orthorhombic Ba$_2$BiGe$_2$ (space group Pmn2$_1$, #31) was studied in r2SCAN, where its calculated VBM–CBM gap equals 0.59 eV.
The (1 0 0) face of cubic V$_4$Fe$_8$Ga$_3$Si (vanadium iron gallium silicide) (space group Pm-3m, #221) was studied in r2SCAN, where its surface energy equals 2.42 J m-2.
CaBi2TeSe3 (space group Pnma) was studied in r2SCAN, where its E$_f$ equals -0.84 eV atom⁻¹.
Within r2SCAN+rVV10, hexagonal LaAl$_3$Te$_6$ (lanthanum aluminum telluride) (space group P-62m, #189) is found to have a calculated E$_g$ (direct) of 1.63 eV.
orthorhombic Mg$_2$CoSe$_3$ (magnesium cobalt selenide) (space group Imm2, #44) was studied in r2SCAN+U, where its net magnetization equals 0.00 μB/atom.
Within r2SCAN, monoclinic Sr$_3$ZrO$_5$ (strontium zirconium oxide) (space group P2$_1$, #4) is found to have an E$_f$ of -3.24 eV atom⁻¹.
The (1 1 1) face of cubic Ta$_{24}$Os$_5$Au$_3$ intermetallic (space group Im-3, #204) was studied in r2SCAN, where its surface energy equals 3.00 J m-2.
Within HSE06, trigonal SrBiRuO$_6$ (strontium bismuth ruthenium oxide) (space group P312, #149) is found to have a calculated VBM–CBM gap of 2.12 eV.
Within r2SCAN, triclinic Cu$_5$RuO$_4$ (copper ruthenium oxide) (space group P-1, #2) is found to have a net magnetization of 0.01 μB/atom.
In experiments on MnFe2O4 (spinel, Fd-3m), the bulk modulus is 185 GPa. Within r2SCAN+U+rVV10, rhombohedral MnFe$_2$O$_4$ (manganese iron oxide) (space group R3m, #160) is found to have a B$_0$ of 121 GPa.
tetragonal BaHgIn$_2$Te$_4$ (barium mercury indium telluride) (space group P4/nbm, #125) was studied in r2SCAN+rVV10, where its net magnetization equals 0.00 μB/atom.
rhombohedral CuNiRu$_2$O$_6$ (copper nickel ruthenium oxide) (space group R3, #146) was studied in r2SCAN+U, where its net magnetization equals 0.30 μB/atom.